We ran harmonic transition-state theory on optB88-vdW//rev-vdW-DF2 on the reaction Ir(C2H4)2(Cp)* → Ir(C2H4)2* + (Cp)* on Ir(111) (remark: the same calculation in rev-vdW-DF2 missed its lab check on barriers; the path may rise further; only an estimate, as no saddle converged) and found that its log₁₀ of the forward rate constant kf (s⁻¹) at 200 °C is 7.6, its log₁₀ of the forward rate constant kf (s⁻¹) at 300 °C is 8.7, its log₁₀ of the forward rate constant kf (s⁻¹) at 400 °C is 9.5, its common logarithm of the rate constant of the back reaction in s⁻¹ per site, at 300 °C and unit coverages is -14.4 and its log₁₀ of the surface reaction probability per collision from the gas phase at 300 °C is -0.4.

We ran harmonic transition-state theory on r2SCAN+rVV10//rev-vdW-DF2 on CH3C(CH)CC(CH)CH3(a) → CH3C(C)CC(CH)CH3(a) + H(a) on the Ru(10-11) facet (remark: the same calculation in rev-vdW-DF2 missed its lab check on barriers) and found that its log₁₀ of the forward rate constant kf (s⁻¹) at 200 °C is 7.8, its log₁₀ of the forward rate constant kf (s⁻¹) at 300 °C is 8.8, its log₁₀ of the forward rate constant kf (s⁻¹) at 400 °C is 9.5 and its common logarithm of the rate constant of the back reaction in s⁻¹ per site, at 300 °C and unit coverages is 4.6.

We ran harmonic transition-state theory on optB88-vdW//rev-vdW-DF2 on the reaction Mo(CH2CHCH2)Cp(CO)2* → Mo(CH2CHCH2)(CO)2* + (Cp)* on Mo(110) precovered with 1.7 (Cp) per nm² (1.75 nm² cell) (remark: the same calculation in rev-vdW-DF2 missed its lab check on clean surfaces' barriers; an adsorbed state may be short-lived; a lower path may have been missed; only an estimate, as no saddle converged; may be too fast, as any rise to the separated fragments isn't counted; DFT didn't follow the whole path) and found that its log₁₀ of the forward rate constant kf (s⁻¹) at 200 °C is -11.3, its log₁₀ of the forward rate constant kf (s⁻¹) at 300 °C is -6.7 and its log₁₀ of the forward rate constant kf (s⁻¹) at 400 °C is -3.5.

When the reaction HBr* + O* → OH* + Br* on Mo/N-terminated β-Mo2N(001) is calculated with harmonic transition-state theory on RPBE//rev-vdW-DF2 (remark: no saddle, as the path falls straight to the products), the log10 of the forward rate constant in s⁻¹ at 200 °C, per site at unit coverages is 12.4, the log10 of the forward rate constant in s⁻¹ at 300 °C, per site at unit coverages is 12.6, the log10 of the forward rate constant in s⁻¹ at 400 °C, per site at unit coverages is 12.6 and the common logarithm of the rate constant of the back reaction in s⁻¹ per site, at 300 °C and unit coverages is -1.1.

We ran harmonic transition-state theory on optB88-vdW//rev-vdW-DF2 on CHCHCHCO* + O* -> CCHCHCO* + OH* on Rh (111) (remark: the same calculation in rev-vdW-DF2 missed its lab check on barriers) and found that its log10 of the forward rate constant in s⁻¹ at 200 °C, per site at unit coverages is 0.3, its log10 of the forward rate constant in s⁻¹ at 300 °C, per site at unit coverages is 2.6, its log10 of the forward rate constant in s⁻¹ at 400 °C, per site at unit coverages is 4.2 and its common logarithm of the rate constant of the back reaction in s⁻¹ per site, at 300 °C and unit coverages is 2.3.

We ran harmonic transition-state theory on rev-vdW-DF2 on the reaction WOBr3* → WBr3* + O* on W(110) (remark: this method missed its lab check on barriers; a bond is so stretched that an adsorbate may be little more than its pieces; the barrier may be far too high, as the path may not begin at the reactant's lowest pose; no saddle, as the path falls straight to the products; a reactant or product has no intact minimum; further bonds break past the saddle) and found that its log₁₀ of the forward rate constant kf (s⁻¹) at 200 °C is 8.0, its log₁₀ of the forward rate constant kf (s⁻¹) at 300 °C is 8.8 and its log₁₀ of the forward rate constant kf (s⁻¹) at 400 °C is 9.3.

When IrH(CO)3* + H* → Ir(CO)3* + H2* on IrAl(110) (Al/Ir termination) is calculated with harmonic transition-state theory on RPBE//rev-vdW-DF2 (remark: only an estimate, as no saddle converged), the log10 of the forward rate constant in s⁻¹ at 200 °C, per site at unit coverages is -0.3, the log10 of the forward rate constant in s⁻¹ at 300 °C, per site at unit coverages is 2.0, the log10 of the forward rate constant in s⁻¹ at 400 °C, per site at unit coverages is 3.5 and the common logarithm of the rate constant of the back reaction in s⁻¹ per site, at 300 °C and unit coverages is 4.3.

We ran harmonic transition-state theory on optB88-vdW//rev-vdW-DF2 on the reaction cyclo[CH2CH2CH2CHCHCH]* → chd* + H* on N/Ti-terminated TiN(100) (chd: 1,3-cyclohexadiene) (remark: the same calculation in rev-vdW-DF2 missed its lab check on barriers) and found that its log₁₀ of the forward rate constant kf (s⁻¹) at 200 °C is 1.6, its log₁₀ of the forward rate constant kf (s⁻¹) at 300 °C is 3.7, its log₁₀ of the forward rate constant kf (s⁻¹) at 400 °C is 5.2 and its common logarithm of the rate constant of the back reaction in s⁻¹ per site, at 300 °C and unit coverages is 10.8.

We ran harmonic transition-state theory on rev-vdW-DF2 on Al(CH3)F* → Al(CH3)* + F* on Al/Ni-terminated NiAl(110) (remark: this method missed its lab check on barriers) and found that its log₁₀ of the forward rate constant kf (s⁻¹) at 200 °C is 5.5, its log₁₀ of the forward rate constant kf (s⁻¹) at 300 °C is 7.0, its log₁₀ of the forward rate constant kf (s⁻¹) at 400 °C is 7.9 and its common logarithm of the rate constant of the back reaction in s⁻¹ per site, at 300 °C and unit coverages is 13.0.